{"compound": "trigonal Pt5S4Se3Te3", "space_group": "P3m1", "system": "neutral point defect Se_Pt (site 1 of 5), 45-atom cell, μi = μi(pure element)", "method": "PET-MAD-S 1.6 (machine-learned potential)", "remark": "doubtful: it includes the strain energy of another functional's geometry", "formation energy [eV]": 2.33}
{"compound": "Y2Sc2Ge2N", "space_group": "I4/mmm", "system": "neutral C interstitial, 35-atom cell, from the pure elements", "method": "vdW-DF-cx", "remark": "doubtful: it includes the strain energy of another functional's geometry", "formation energy [eV]": 0.97}
{"compound": "tetragonal Pt9ZnSn2", "space_group": "P4/mmm", "system": "neutral point defect Sn_Pt (site 4 of 4), 24-atom cell, μi = μi(pure element)", "method": "r²SCAN", "formation energy [eV]": -0.17}
{"compound": "monoclinic TaMo3Ge4Si4", "space_group": "Pm", "system": "neutral point defect C_i, 24-atom cell, μi = μi(pure element)", "method": "TM", "remark": "doubtful: it includes the strain energy of another functional's geometry", "formation energy [eV]": 2.56}
{"compound": "trigonal K3NaP2O6F2", "space_group": "P-3m1", "system": "neutral point defect Na_K (20-fold site), 28-atom cell, μi = μi(pure element)", "method": "r²SCAN", "formation energy [eV]": 0.38}
{"compound": "trigonal CsK2YbP2O8", "space_group": "P-3m1", "system": "neutral point defect Yb_K, 28-atom cell, μi = μi(pure element)", "method": "MACE-MPA-0 (machine-learned potential)", "remark": "doubtful: the result may have an error that comes from the set-up or the analysis", "formation energy [eV]": -3.61}
{"compound": "monoclinic Sn3GeSi12", "space_group": "Cm", "system": "neutral point defect Sn_Si (site 5 of 12), 32-atom cell, μi = μi(pure element)", "method": "r²SCAN", "formation energy [eV]": 0.71}
{"compound": "triclinic H2Pb3O3I2", "space_group": "P-1", "system": "neutral point defect V_H, 40-atom cell, μi = μi(pure element)", "method": "GGA-PBEsol", "formation energy [eV]": 2.07}
{"compound": "Ga4Al2P3As3", "space_group": "Pm", "system": "neutral Al-on-Ga antisite (next to 2 As and 2 P), 24-atom cell, from the pure elements", "method": "PBEsol+D3(BJ)", "remark": "doubtful: it includes the strain energy of another functional's geometry", "formation energy [eV]": -0.27}
{"compound": "SrPdF6", "space_group": "R-3", "system": "neutral Pd interstitial, 32-atom cell, from the pure elements", "method": "TM", "remark": "doubtful: it includes the strain energy of another functional's geometry", "formation energy [eV]": 1.33}
{"compound": "monoclinic BaN3Cl", "space_group": "P21/m", "system": "neutral point defect N_Cl, 30-atom cell, μi = μi(pure element)", "method": "r²SCAN", "formation energy [eV]": 6.68}
{"compound": "tetragonal HfTi2Si2", "space_group": "P4/mbm", "system": "neutral point defect Hf_Ti, 30-atom cell, μi = μi(pure element)", "method": "r²SCAN", "formation energy [eV]": 0.05}
{"compound": "monoclinic In4Ga4Se5Te3", "space_group": "Pm", "system": "neutral point defect Ga_In (site 1 of 4), 32-atom cell, μi = μi(pure element)", "method": "r²SCAN+D3(BJ)-ATM", "formation energy [eV]": 0.04}
{"compound": "HfTiZnGa", "space_group": "I-4m2", "system": "neutral Zn-on-Ti antisite, 32-atom cell, from the pure elements", "method": "AM05", "remark": "doubtful: it includes the strain energy of another functional's geometry", "formation energy [eV]": 0.63}
{"compound": "tetragonal WPd6Zn", "space_group": "P4/mmm", "system": "neutral point defect Pd_Zn, 32-atom cell, μi = μi(pure element)", "method": "BLYP", "remark": "doubtful: it includes the strain energy of another functional's geometry", "formation energy [eV]": 1.39}
{"compound": "tetragonal Mn2IrRhCo2Al2", "space_group": "P-4m2", "system": "neutral point defect Mn_Rh, 32-atom cell, μi = μi(pure element)", "method": "BEEF-vdW", "remark": "doubtful: it includes the strain energy of another functional's geometry", "formation energy [eV]": 0.69}
{"compound": "Cd2HgZnS4", "space_group": "P1", "system": "neutral S vacancy (next to 3 Cd and 1 Zn), 32-atom cell, from the pure elements", "method": "GGA-PBEsol", "formation energy [eV]": 2.42}
{"compound": "monoclinic Ge7S2Se3Te2", "space_group": "Cm", "system": "neutral point defect F_i, 42-atom cell, μi = μi(pure element)", "method": "r²SCAN", "remark": "doubtful: the cells may differ in a second way, such as a distortion that only some of them made, so their differences needn't come from the stated change", "formation energy [eV]": -2.40}
{"compound": "NbPtGe", "space_group": "P21/m", "system": "neutral Nb vacancy (next to 5 Ge and 5 Pt), 36-atom cell, from the pure elements", "method": "r²SCAN+SOC", "remark": "doubtful: it includes the strain energy of another functional's geometry", "formation energy [eV]": 0.76}
{"compound": "tetragonal Y5Si3", "space_group": "I4/mcm", "system": "neutral point defect V_Y (8-fold site), 32-site supercell, μ_Y at the Y-rich limit", "method": "PET-OMat-S (machine-learned potential)", "formation energy [eV]": 1.74}
{"compound": "WMo3S6Se2", "space_group": "Imm2", "system": "neutral Se vacancy, 24-atom cell, from the pure elements", "method": "r²SCAN+D3(BJ)", "formation energy [eV]": 3.07}
{"compound": "rhombohedral Na2InBiI6", "space_group": "R3", "system": "neutral point defect In_Na (site 1 of 2), 40-atom cell, μi = μi(pure element)", "method": "GGA-PBEsol", "formation energy [eV]": 1.88}
{"compound": "tetragonal CaIrPtSi2", "space_group": "P4/nmm", "system": "neutral point defect V_Ca, 30-atom cell, μi = μi(pure element)", "method": "GGA-PBEsol", "formation energy [eV]": 3.71}
{"compound": "orthorhombic In3As2Sb", "space_group": "Pmm2", "system": "neutral point defect V_In (site 3 of 4), 24-atom cell, μi = μi(pure element)", "method": "vdW-DF3-opt1", "remark": "doubtful: it includes the strain energy of another functional's geometry", "formation energy [eV]": 2.28}
{"compound": "rhombohedral Ba2PdAu6Si", "space_group": "R-3m", "system": "neutral point defect Pd_Au, 30-atom cell, μi = μi(pure element)", "method": "r²SCAN+D3(BJ)-ATM", "formation energy [eV]": -0.19}
{"compound": "monoclinic Fe9PtPdNi", "space_group": "Pm", "system": "neutral point defect V_Fe (next to 8 Fe, 2 Ni and 2 Pt), 24-atom cell, μi = μi(pure element)", "method": "vdW-DF2", "remark": "doubtful: it includes the strain energy of another functional's geometry", "formation energy [eV]": 0.38}
{"compound": "trigonal MgCO3", "space_group": "P321", "system": "neutral point defect C_i, 45-atom cell, μi = μi(pure element)", "method": "rSCAN", "remark": "doubtful: it includes the strain energy of another functional's geometry", "formation energy [eV]": 5.16}
{"compound": "triclinic MgZr6N", "space_group": "P-1", "system": "neutral point defect Mg_Zr (12-fold site), 24-atom cell, μi = μi(pure element)", "method": "GGA-PBEsol", "formation energy [eV]": 0.69}
{"compound": "tetragonal La9ScSn2", "space_group": "P4/mmm", "system": "neutral point defect V_La (site 1 of 4), 24-atom cell, μi = μi(pure element)", "method": "HSE", "remark": "doubtful: it includes the strain energy of another functional's geometry", "formation energy [eV]": 0.83}
{"compound": "trigonal Hf2Zr2TaSe10", "space_group": "P-3m1", "system": "neutral point defect Hf_i, 45-atom cell, μi = μi(pure element)", "method": "PET-OMAD-S (machine-learned potential)", "remark": "doubtful: it includes the strain energy of another functional's geometry", "formation energy [eV]": -1.12}
{"compound": "rhombohedral NbV2C2", "space_group": "R-3m", "system": "neutral point defect Vac_V, 35-atom cell, μi = μi(pure element)", "method": "BEEF-vdW", "remark": "doubtful: it includes the strain energy of another functional's geometry", "formation energy [eV]": 3.87}
{"compound": "Cu2HfAs2", "space_group": "P-3m1", "system": "neutral Li interstitial, 30-atom cell, from the pure elements", "method": "HSE", "remark": "doubtful: it includes the strain energy of another functional's geometry", "formation energy [eV]": -0.35}